Calculated properties

[r2SCAN+rVV10] monoclinic CsAgLaBr₆ in C2, #5: effective mass of electrons along the crystallographic b axis = 21 m_0
[r2SCAN] orthorhombic BaAg₄S₃ in Cmcm, #63: formation energy per atom = -0.7 eV/atom
[r2SCAN] HfCr2 in Fd-3m: unscreened Drude plasma energy = 1.81 eV, αs (opaque sample) = 40 %, T_vis of a 10 nm film = 17 %, absorptive part ε2 of the interband dielectric function averaged from 800 to 2500 nm = 47
[r2SCAN shifted to the HSE06 gap] orthorhombic Cd(OH)F in P2₁2₁2₁, #19: long-wavelength refractive index = 1.66, electronic dielectric constant = 2.75, n(589 nm) = 1.68, birefringence Δn at long wavelengths = 0.021, birefringence value (Δn) at λ = 589 nm = 0.025, V-number = 45
[r2SCAN] tetragonal Sm₄Co₃Ga₁₆ in P4/mmm, #123: mean Bader atomic volume of samarium = 17.9 Å³, mean Bader atomic volume of cobalt = 14.5 Å³, mean Bader atomic volume of gallium = 18.1 Å³
[r2SCAN] ScNbFe2 in Fm-3m: Nb–Fe nearest-neighbor distance = 2.68 Å, Sc–Fe nearest-neighbor distance = 2.68 Å
[r2SCAN] orthorhombic Rh₄PtGa in Cmmm, #65: Vzz(Ga) = 1.78 ×10²¹ V/m², ηQ(Ga) = 1, magnitude of CQ(Ga) = 7.38 MHz, highest nuclear quadrupole resonance frequency of gallium = 4.26 MHz
[r2SCAN] orthorhombic IrPd₃Ge₂ in Ibam, #72: volume = 16 Å³ per atom
[r2SCAN] orthorhombic Ca₆Pd₅In in Immm, #71: mean Bader atomic volume of calcium = 13.9 Å³, mean Bader atomic volume of palladium = 31.1 Å³, mean Bader atomic volume of indium = 32.2 Å³
[r2SCAN+rVV10] triclinic C₁₅H₈ClFO₂ in P1̄, #2: ⟨q_Bader⟩(C) = 0.17 e, ⟨q_Bader⟩(H) = 0.09 e, ⟨q_Bader⟩(O) = -1.19 e, ⟨q_Bader⟩(Cl) = -0.25 e, ⟨q_Bader⟩(F) = -0.69 e
[r2SCAN] orthorhombic TiNbGaAl in Pmmm, #47: L* = 75, a* value = 4, CIELAB yellow-blue coordinate b* = 3, C* (CIELAB color) = 5
[r2SCAN+rVV10 shifted to the HSE06 gap] RbAuPuS3 in Cmcm: calculated offset of the absorption onset above the band gap = 0.16 eV, threshold energy for direct absorption of 10 per micrometer = 1.67 eV, α at 589 nm (direct transitions only) = 32 per μm, ideal PCE at 0.5 μm absorber thickness (direct transitions only) = 27.7 %
[r2SCAN] orthorhombic Zr₃FeB₇ in Cmcm, #63: ρλ along the worst axis = 32.1 ×10⁻¹⁶ Ω m²
[r2SCAN] Mg2RhO2(BO3) in Pbam: elastic stiffness C11 = 316 GPa, elastic stiffness C12 = 108 GPa, elastic stiffness C13 = 111 GPa, elastic stiffness C22 = 409 GPa, elastic stiffness C23 = 73.5 GPa, elastic stiffness C33 = 284 GPa
[r2SCAN+rVV10] Cs3La3HfS8 in R-3m: S 3p orbital occupancy per atom = 4.9, mean energy of the filled sulfur 3p states measured from the valence band edge = -1.21 eV
[r2SCAN+rVV10] monoclinic Rb₃YCl₆ in C2/c, #15: effective mass of electrons along the crystallographic b axis = 1.4 m_0, effective mass of electrons at an angle of 5° to the crystallographic c axis = 4.3 m_0, electron effective mass at 5° from the normal to the bc plane = 10 m_0